{"compound": "In2PAs", "space_group": "P3m1, no. 156", "system": "V_As^× (site 3 of 4), 48-atom supercell, elemental reference states", "method": "PET-OMat-S (machine-learned potential)", "defect formation enthalpy ΔHf [eV]": 2.04}
{"compound": "Ti3MoAl2", "space_group": "P-3m1, no. 164", "system": "Mo_Al^×, 54-atom supercell, elemental reference states", "method": "r2SCAN+SOC", "defect formation enthalpy ΔHf [eV]": 0.49}
{"compound": "Ba2NiGe", "space_group": "R3m, no. 160", "system": "V_Ba^× (site 2 of 2), 28-atom supercell, elemental reference states", "method": "PET-OMat-S (machine-learned potential)", "defect formation enthalpy ΔHf [eV]": 1.64}
{"compound": "Ti4AuC2Sb", "space_group": "P-6m2, no. 187", "system": "Au_Sb^×, 32-atom supercell, elemental reference states", "method": "TM", "remark": "doubtful: it includes the strain energy of another functional's geometry", "defect formation enthalpy ΔHf [eV]": -0.19}
{"compound": "Nb2MoVS8", "space_group": "Pmm2, no. 25", "system": "Mo_Nb^× (site 1 of 2), 24-atom supercell, elemental reference states", "method": "r2SCAN+D3(BJ)", "defect formation enthalpy ΔHf [eV]": 0.64}
{"compound": "Ru2BiO6", "space_group": "P-31m, no. 162", "system": "Bi_i^×, 27-atom supercell, elemental reference states", "method": "LDA", "remark": "doubtful: it includes the strain energy of another functional's geometry", "defect formation enthalpy ΔHf [eV]": 1.18}
{"compound": "V3Sn", "space_group": "P4/mmm, no. 123", "system": "Vac_V^× (site 1 of 2), 32-atom simulation cell, V-rich chemical potentials", "method": "HSE06", "remark": "doubtful: it includes the strain energy of another functional's geometry", "defect formation enthalpy ΔHf [eV]": 2.52}
{"compound": "Sr3Mg4Y", "space_group": "P4/mmm", "system": "neutral Y vacancy, 32-atom cell, from the pure elements", "method": "HSE06", "remark": "doubtful: it includes the strain energy of another functional's geometry", "defect formation enthalpy ΔHf [eV]": 1.56}
{"compound": "BaMgZn2Al2", "space_group": "P-3m1", "system": "neutral Al vacancy, 24-atom cell, from the pure elements", "method": "AM05", "remark": "doubtful: it includes the strain energy of another functional's geometry", "defect formation enthalpy ΔHf [eV]": 0.78}
{"compound": "SrAg6Zn6", "space_group": "C2/m, no. 12", "system": "V_Zn^× (site 1 of 3), 26-atom supercell, elemental reference states", "method": "r2SCAN+SOC", "defect formation enthalpy ΔHf [eV]": 0.83}
{"compound": "Ca2YAl9", "space_group": "R-3m, no. 166", "system": "V_Al^× (site 1 of 3), 48-atom supercell, elemental reference states", "method": "PET-OMat-S (machine-learned potential)", "defect formation enthalpy ΔHf [eV]": 1.31}
{"compound": "Sc9ZrAl2", "space_group": "P4/mmm, no. 123", "system": "Al_Sc^× (site 3 of 4), 24-atom supercell, elemental reference states", "method": "LDA", "remark": "doubtful: it includes the strain energy of another functional's geometry", "defect formation enthalpy ΔHf [eV]": -0.29}
{"compound": "Hf5NbRu6", "space_group": "Immm", "system": "neutral Ru vacancy (next to 6 Hf and 2 Nb), 24-atom cell, from the pure elements", "method": "r2SCAN-L", "remark": "doubtful: it includes the strain energy of another functional's geometry", "defect formation enthalpy ΔHf [eV]": 1.86}
{"compound": "Sn7Ge7Si2", "space_group": "P3m1", "system": "neutral Ge vacancy (site 3 of 7), 48-atom cell, from the pure elements", "method": "r²SCAN", "remark": "doubtful", "defect formation enthalpy ΔHf [eV]": 1.76}
{"compound": "Pd3NiSi4", "space_group": "Pm, no. 6", "system": "Ni_Pd^× (site 3 of 3), 32-atom supercell, elemental reference states", "method": "r²SCAN", "defect formation enthalpy ΔHf [eV]": 0.19}
{"compound": "Ru3Ir2Cu2Al3", "space_group": "P-1, no. 2", "system": "V_Ir^×, 30-atom supercell, elemental reference states", "method": "PET-OMat-S (machine-learned potential)", "defect formation enthalpy ΔHf [eV]": 1.37}
{"compound": "TaNbC2", "space_group": "P-1, no. 2", "system": "V_Ta^× (site 2 of 2), 32-atom supercell, elemental reference states", "method": "r²SCAN", "defect formation enthalpy ΔHf [eV]": 4.48}
{"compound": "In2Al2PAs3", "space_group": "Amm2, no. 38", "system": "V_As^× (site 1 of 2), 32-atom supercell, elemental reference states", "method": "optB86b-vdW", "remark": "doubtful: it includes the strain energy of another functional's geometry", "defect formation enthalpy ΔHf [eV]": 2.79}
{"compound": "Ni5Ge2", "space_group": "Cccm, no. 66", "system": "Ni_Ge^×, 28-atom simulation cell, Ni-rich chemical potentials", "method": "MS2", "remark": "doubtful: it includes the strain energy of another functional's geometry", "defect formation enthalpy ΔHf [eV]": 0.85}
{"compound": "HfZr2TiN4", "space_group": "P3m1", "system": "neutral N vacancy (next to 3 Hf and 3 Zr), 32-atom cell, from the pure elements", "method": "optB88-vdW", "remark": "doubtful: it includes the strain energy of another functional's geometry", "defect formation enthalpy ΔHf [eV]": 4.02}
{"compound": "Mo2Ru2CN", "space_group": "Pm, no. 6", "system": "Ru_Mo^× (next to 2 C and 1 N), 36-atom supercell, elemental reference states", "method": "MACE-MPA-0 (machine-learned potential)", "defect formation enthalpy ΔHf [eV]": 0.62}
{"compound": "Ti5Nb5Mo2", "space_group": "C2/m, no. 12", "system": "V_Ti^× (next to 6 Mo, 6 Nb and 2 Ti), 36-atom supercell, elemental reference states", "method": "SevenNet-l3i5 (machine-learned potential)", "defect formation enthalpy ΔHf [eV]": 2.26}
{"compound": "Y2NiAl8", "space_group": "P4/mmm, no. 123", "system": "V_Al^× (site 3 of 3), 33-atom supercell, elemental reference states", "method": "r²SCAN", "defect formation enthalpy ΔHf [eV]": 1.61}
{"compound": "Cd2HgZn3S6", "space_group": "P3m1, no. 156", "system": "Hg_Zn^× (site 2 of 3), 36-atom supercell, elemental reference states", "method": "BEEF-vdW", "remark": "doubtful: it includes the strain energy of another functional's geometry", "defect formation enthalpy ΔHf [eV]": 1.78}